When the point defect He_i in D022 TiAl3 is calculated with r2SCAN, the interstitial helium binding energy is -3.47 eV, the volume change on inserting one He atom is 8.4 Å^3 and the Δμ_tot of the cell upon incorporation of a single He atom is 0.00 Bohr magnetons.

We ran r2SCAN on the point defect He_i in Gd3Cu3Sb4 (space group I-43d, cubic) and found that its interstitial helium binding energy is -2.07 eV, its volume change on inserting one He atom is 14.3 Å^3 and its Δμ_tot of the cell upon incorporation of a single He atom is 0.00 Bohr magnetons.

When the point defect He_i in pyrochlore Gd2Ru2O7 is calculated with r2SCAN, the interstitial helium binding energy is -1.17 eV, the volume change on inserting one He atom is 2.5 Å^3 and the Δμ_tot of the cell upon incorporation of a single He atom is 0.00 Bohr magnetons.

We ran r2SCAN on the point defect He_i in Fe5B2 (space group Cmmm, orthorhombic) and found that its interstitial helium binding energy is -4.54 eV, its volume change on inserting one He atom is 8.1 Å^3 and its Δμ_tot of the cell upon incorporation of a single He atom is 1.05 Bohr magnetons.

When the point defect He_i in Sc5SbTe5 (space group C2/m, monoclinic) is calculated with r²SCAN+rVV10, the interstitial helium binding energy is -0.32 eV, the volume change on inserting one He atom is 4.9 Å^3 and the Δμ_tot of the cell upon incorporation of a single He atom is 0.00 Bohr magnetons.

We ran r2SCAN on interstitial He in Zr5Ga2C3 (space group R-3m) and found that its interstitial helium binding energy is -1.28 eV, its volume change on inserting one He atom is 4.1 Å^3 and its Δμ_tot of the cell upon incorporation of a single He atom is 0.00 Bohr magnetons.

We ran r2SCAN on interstitial He in SrLaZnRuO6 (space group Pc) and found that its interstitial helium binding energy is -1.72 eV, its volume change on inserting one He atom is 5.6 Å^3 and its Δμ_tot of the cell upon incorporation of a single He atom is 0.00 Bohr magnetons.

When interstitial He in Zr2NiAl8 (space group P4/mmm) is calculated with r2SCAN, the interstitial helium binding energy is -1.71 eV, the volume change on inserting one He atom is 5.2 Å^3 and the Δμ_tot of the cell upon incorporation of a single He atom is 0.00 Bohr magnetons.